{"compound": "SrAuBi", "space_group": "P63mc", "system": "(11-20) surface, 4.8 Å film", "method": "HSE06", "calculated smallest valence-to-conduction band gap at the same k-point [eV]": 1.099}
{"compound": "Sn12GeSiO16", "space_group": "P3m1, trigonal", "system": "neutral O vacancy (site 6 of 8), 30-atom cell", "method": "evGW0@r2SCAN", "calculated max. energy gap near E_F [eV]": 1.791, "calculated ε(lowest unoccupied) − ε(highest occupied) [eV]": 1.791}
{"compound": "SrAlGaS4 (strontium aluminum gallium sulfide)", "space_group": "I222, orthorhombic", "method": "HSE06", "remark": "doubtful", "CBM effective mass [m₀]": 0.45}
{"compound": "KZrSe2F", "space_group": "P21/m", "method": "HISS", "remark": "doubtful", "CBM effective mass [m₀]": 0.71}
{"compound": "ZrNb2C3", "space_group": "Immm", "system": "(010) surface, 9.0 Å film", "method": "r²SCAN", "mean nearest-neighbour distance [Å]": 2.179, "z_max − z_min of the slab's atomic positions [Å]": 6.840, "minimum interatomic distance [Å]": 2.059}
{"compound": "Sc3GaN4 (scandium gallium nitride)", "space_group": "C2/m, monoclinic", "system": "(010)-oriented surface, 7.8 Å film", "method": "PBEsol", "specific surface energy [J/m2]": 2.7}
{"compound": "intermetallic Pd2Au2AgCu2", "space_group": "C2/m, monoclinic", "system": "(001)-oriented surface, 17.7 Å film", "method": "HSE06", "calculated energy band gap [eV]": 0.0}
{"compound": "Cu2I3", "space_group": "Cc", "system": "(010) surface, 18.4 Å film", "method": "BEEF-vdW", "remark": "doubtful: it includes the strain energy of another functional's geometry", "specific surface energy [J/m2]": 0.2}
{"compound": "Ti3Te2 (titanium telluride)", "space_group": "I4/mmm, tetragonal", "system": "nanosheet, 2 layers", "method": "r2SCAN+D3(BJ)", "cleaving energy [J/m2]": 0.7}
{"compound": "HfZr4C4 (hafnium zirconium carbide)", "space_group": "I4/m, tetragonal", "method": "HSE06", "density of states within about 0.2 eV of the Fermi energy [states/eV per atom]": 0.216}
{"compound": "Na3HoCl6 (sodium holmium chloride)", "space_group": "P2_1/c, monoclinic", "method": "HLE17", "magnetic moment [μB per atom]": 0.4}
{"compound": "Ge2SeTe", "space_group": "Pmc2_1, orthorhombic", "system": "nanosheet, 1 layer", "method": "LDA", "E_vac − E_CBM [eV]": 3.7}
{"compound": "intermetallic HfAg4Au4", "space_group": "Cm, monoclinic", "method": "PBEsol", "E_form [eV atom⁻¹]": -0.1}
{"compound": "InAlGa3BP6", "space_group": "Cm, monoclinic", "method": "HSE06", "atomic volume [Å³/atom]": 20}
{"compound": "plutonium(III) oxysulfide", "space_group": "P-3m1, trigonal", "system": "neutral S vacancy, 30-atom cell", "method": "TM", "remark": "doubtful: the moment doesn't fit the electron count, so bands are partly filled on this k-mesh", "total spin magnetic moment of the cell [μ_B]": 61.88, "maximum spin magnetic moment on a single atom [μ_B]": 5.025}
{"compound": "BaCu4As2 (barium copper arsenide)", "space_group": "R-3m, rhombohedral", "method": "HSE06", "density of states within about 0.4 eV of the Fermi energy [states/eV per atom]": 0.125}
{"compound": "SbVO4", "space_group": "I4_1/a, tetragonal", "method": "TM", "CBM effective mass [m₀]": 0.85}
{"compound": "intermetallic WNi2Co", "space_group": "Ama2, orthorhombic", "method": "r²SCAN", "G_H [GPa]": 114.9, "Hill Young's modulus E_H [GPa]": 303.4, "highest Γ-point phonon frequency of the simulation cell [cm^-1]": 288.2, "Hill-averaged Poisson ratio": 0.321, "isotropic aggregate V_P [km s⁻¹]": 5.775, "shear sound speed (polycrystalline) [km s⁻¹]": 2.968}
{"compound": "Mg2Cd2Se3Te", "space_group": "R3m", "system": "(11-20) surface, 4.3 Å film", "method": "PBEsol", "calculated energy band gap [eV]": 2.4}
{"compound": "VWMoGe6 (vanadium tungsten molybdenum germanide)", "space_group": "Fmm2, orthorhombic", "method": "WC", "remark": "doubtful: it includes the strain energy of another functional's geometry", "E_form [eV atom⁻¹]": -0.2}
{"compound": "MnFeCo3NiPd2", "space_group": "C2/m, monoclinic", "method": "PBEsol", "theoretical density [g/cm^3]": 9.739, "mean nearest-neighbour distance [Å]": 2.558, "lattice constant a [Å]": 7.266, "b [Å]": 7.202, "c-axis length [Å]": 5.143, "cell angle beta (conventional cell) [°]": 134.9}
{"compound": "intermetallic TaV2Ru", "space_group": "F-43m, cubic", "system": "neutral vanadium vacancy (next to 4 Ta and 4 V), 32-atom cell", "method": "r2SCAN+SOC", "density of states within about 0.4 eV of the Fermi energy [states/eV per atom]": 0.768}
{"compound": "intermetallic Cu3ZnAl2", "space_group": "Imma, orthorhombic", "system": "(001)-oriented surface, 6.3 Å film", "method": "HSE06", "remark": "doubtful: it includes the strain energy of another functional's geometry", "specific surface energy [J/m2]": 1.0}
{"compound": "lithium hexafluorovanadate(III)", "space_group": "C2/c, monoclinic", "system": "neutral antisite vanadium on the Li sublattice (site 5 of 5), 60-atom cell", "method": "HSE06", "remark": "doubtful", "calculated max. energy gap near E_F [eV]": 1.164}